BeZnSe2 [Cm] by PBEsol+D3(BJ) => theoretical bandgap energy 2.12 eV
ScAl2N3 [Amm2] by AM05 => theoretical minimum direct energy gap 2.291 eV
Ti12FeCo3 [C2/m], -3% (001) biaxial strain by vdW-DF => theoretical bandgap energy 0.00 eV
CoCu2Ti4 [R-3m], lattice parameters set to CoCu2Al4 values by r2SCAN => theoretical bandgap energy 0.00 eV
Y2RePt3Si4 [P-4m2] by HSE12 => theoretical bandgap energy 0.00 eV
Tl3Ga3Se4Te2, 2D sheet by rSCAN (remark: doubtful) => E_vac − E_CBM 4.56 eV
Al3Ga2P2As3 [Cm] by r2SCAN (remark: doubtful) => conduction-band effective mass 0.33 m_e
K2ScTlCl6 [R3], ordering with R3 symmetry, 80% of pairs unlike by LDA (remark: doubtful: it includes the strain energy of another functional's geometry) => ΔE relative to the R3 ordered structure (100% unlike pairs) -3.348 meV per atom
ScAl6GaN8 [P3m1], uniaxially strained by +1.2% along [0001] by HSE06 => theoretical bandgap energy 3.86 eV
In4BAs3Sb2 [Cm], lattice parameters set to Ga4BAs3Sb2 values by r2SCAN => average nearest-neighbour interatomic distance 2.338 angstrom, In-site bond length averaged over the 4 nearest neighbours 2.544 angstrom
CTe2 [Pbcn] by r²SCAN+D3(BJ) => cell parameter a 6.510 angstrom, b-axis lattice constant 8.374 angstrom, lattice parameter c 7.693 angstrom, ρ_calc 4.233 g/cm3, average nearest-neighbour interatomic distance 1.904 angstrom, shortest C–neighbor distance in the first coordination shell 1.904 angstrom
SeO2 [P42/mbc], at 4.5 GPa by mBEEF => median optical excitation energy 7.259 eV
TaNbCN [R-3m] by PET-OMat-S (machine-learned potential) => average volume per atom 11.2 Å3/atom
Mg3BN3 [P4/mmm] by r2SCAN (remark: doubtful) => harmonic mean of the directional hole effective masses 1.037 m_e
Rb2MgIBr3 [Immm] by PET-MAD-S 1.6+D3(BJ) (machine-learned potential) => formation energy from the elements -1.95 eV atom⁻¹
PuGe [Pnma], +1% (100) biaxial strain by PET-OMat-S (machine-learned potential) (remark: doubtful: it relaxed to a cell whose proportions differ from the given one's by over 8%) => E(ε) − E(0) 1.185 meV per atom, mean in-plane stress σ_∥ (positive = tensile) 0.790 GPa